First-principles data

According to r²SCAN, Cs₂KMoF₆ in Fm3̄m has a maximum site-projected spin moment of 1.973 Bohr magnetons.
According to r²SCAN, As on the S site (site 1 of 4) in CsCrP₂S₇ in C2 (1 in 28) has a maximum site-projected spin moment of 2.849 Bohr magnetons.
According to PBEsol, copper fluorosilicate (CuSiF₆) in P1̄ has a maximum site-projected spin moment of 0.753 Bohr magnetons.
According to r2SCAN+D3(BJ)-ATM, a neutral vacancy on the P sublattice in RbNaCuP in P2₁/m (32-atom cell) (remark: doubtful: the result may have an error that comes from the set-up or the analysis) has a maximum site-projected spin moment of 0.032 Bohr magnetons.